First-principles data

Task: estimate the DD-PBE0 on HSE06 geometries result for the O_C–B_C center in 4H-SiC in P6_3mc, no. 186 (4H polytype, charge 0, spin 1/2, on the hexagonal site of C and the quasi-cubic site of C, about Cs symmetry, nucleus: Si with 3 C at 1.86 to 1.87 Å, with the most spin).
Answer: integrated spin magnetization in the atom's Voronoi volume 0.432 electrons